Calculated properties

Formula & Symmetry & Case & Functional & Remark & Result \\
\hline
Al1 Au1 Br3 Cl1 & P1 & freestanding sheet, 2 layers & rVV10 & doubtful & electron affinity 4.54 eV \\
Pb1 S2 Se1 Sn2 & Cmc21 & - & HSE & - & theoretical smallest direct gap 1.224 eV \\
Al1 Mg1 Rh1 Zr1 & F-43m & neutral Rh-on-Mg antisite (Rh_Mg), 32-atom cell & r²SCAN+D3(BJ)-ATM & - & net spin moment of the cell 1 μB; largest spin moment on one atom 0.448 μB \\
Ag1 Au6 Zr1 & C2/m & neutral Zr-on-Ag antisite (Zr_Ag), 32-atom cell & r²SCAN & - & mean outward shift of the defect site's first shell of neighbours -0.006 Å; largest shift of a host atom 0.071 Å \\
Mn8 Si1 & I4/mmm & - & GGA-PBEsol & - & bulk modulus 289 GPa \\
Al1 In2 P3 & Pm & Ge at the Al position (Ge_Al) (site 2 of 2), 1 in 4 & HSE & - & substitution energy 2.22 eV \\
Nb6 Ta1 & I4/mmm & neutral Ta vacancy (V_Ta), 35-atom cell, Ta-rich & r²SCAN+SOC & - & defect formation energy 2.85 eV \\
Ir1 Mg1 Ru1 Ta1 & F-43m & - & GGA-PBEsol & - & bulk modulus 233 GPa \\
Ti4CuAl & P4/mmm & neutral Ti vacancy (next to 4 Al and 8 Ti), 24-atom cell & DFT-LDA & - & density of states within about 0.4 eV of the Fermi level 0.983 states/eV per atom \\
Al1 Cu3 Te4 & P-43m & Sn at the Al position (Sn_Al), 1 in 4 & HSEsol & - & density of states within about 0.4 eV of the Fermi level 0.398 states/eV per atom \\
Pb3 S3 Se2 Sn2 & Cm & neutral Se vacancy (V_Se) (next to 6 Pb), 30-atom cell, from the pure elements & WC & doubtful: it includes the strain energy of another functional's geometry & defect formation energy 2.28 eV \\
Sb4 Si1 Te7 & P-3m1 & Bi at the Te position (Bi_Te) (site 4 of 4), 1 in 28 & rVV10 & - & theoretical gap between filled and empty levels 0.000 eV \\
(110) As1 Na1 Sr1 surface & F-43m & 10.1 Å film & HISS+SOC & - & theoretical smallest direct gap 1.806 eV \\
Cu3 O8 P2 & R3 & Ge at the P position (Ge_P) (site 2 of 2), 1 in 4 & HSE & not the ground state & theoretical widest gap near the Fermi level 1.627 eV; theoretical gap between filled and empty levels 1.030 eV; net spin moment of the cell 3 μB; largest spin moment on one atom 0.746 μB \\
A15 Ta3Au & - & - & SG4 & - & density of states within about 0.4 eV of the Fermi level 1.107 states/eV per atom \\
O4 Sr1 Te1 & P2/c & - & BEEF-vdW & - & bulk modulus 79 GPa \\